Simulation summary

1. bixbyite In2O3 (space group Ia-3), Y on In's site, charge +1, spin 1/2, on the In site with 6 O at a mean 2.19 Å, about C2 symmetry, nucleus: In with 6 O at 2.16 to 2.24 Å, 2.24 Å from the atom with the most spin, mean of 2 alike: PBEsol on HSE06 geometries (remark: the isotropic part lacks core polarization) Fermi contact hyperfine parameter a of ¹¹⁵In -48.0 MHz, b(¹¹⁵In) (A∥ = a + 2b) -0.91 MHz